Simulation summary

formula, symmetry, theory, result
CeCu3Rb2Te5, "C2/m, No. 12", r2SCAN+rVV10, occupied Cu 3d band centre relative to EF -2.55 eV; n(Te 5s) per atom summed over filled states 1.8; occupied Te 5s band centre relative to EF -11.15 eV; n(Te 5p) per atom summed over filled states 4.6; occupied Te 5p band centre relative to EF -2.66 eV
Bi3Eu5, "P6_3/mcm, No. 193", r2SCAN+rVV10, occupied Bi 6p band centre relative to EF -2.19 eV